formula	space group	case	theory	DOS within ~0.2 eV of E_F [states/eV per atom]	Fermi velocity averaged over the Fermi surface [10⁵ m/s]
AgCu2Al	F-43m	at 6 GPa	DFT-r2SCAN	0.247	13.06